PBEsol run on MgO (Fm-3m), +1.5% shear strain between [001] and [110] finished: calculated band gap = 4.56 eV [experimental value: unstrained MgO (magnesia, Fm-3m): band gap = 7.8 eV]